Simulation summary

[r2SCAN] BIBO (bismuth triborate): enthalpy of formation = -2.29 eV per atom
[r2SCAN and r2SCAN+rVV10] cubic Na3SbSe4 (space group I-43m): high-frequency dielectric constant = 5.45, ε_ion = 7.52, n = 2.33, birefringence = 0.000, below-bandgap Fresnel reflectance = 0.160, αe = 29.2 Å³ per formula unit
[HSE06 with spin–orbit coupling] BaH6IrNa (space group F-43m, No. 216), free carriers (electrons): Seebeck coefficient (1e+18 cm⁻³ doping, 300 K) = -539 μV K⁻¹, Seebeck coefficient (1e+19 cm⁻³ doping, 300 K) = -342 μV K⁻¹, Seebeck coefficient (1e+20 cm⁻³ doping, 300 K) = -159 μV K⁻¹, Seebeck coefficient (1e+21 cm⁻³ doping, 300 K) = -43 μV K⁻¹
[r2SCAN] AgMgAsO4 (space group I-4): high-frequency dielectric constant = 2.86, ε_ion = 3.41, n = 1.69, birefringence = 0.010, below-bandgap Fresnel reflectance = 0.066, αe = 9.90 Å³ per formula unit